hybrid DFT (HSE06) predicts that cubic lanthanum oxide (Ia-3) (remark: doubtful: it includes the strain energy of another functional's geometry) has a formation energy from the elements of -3.61 eV/atom. Experimentally, La2O3 (A-type (hexagonal), P-3m1) has a formation enthalpy of -1793 kJ/mol (298.15 K, combustion calorimetry).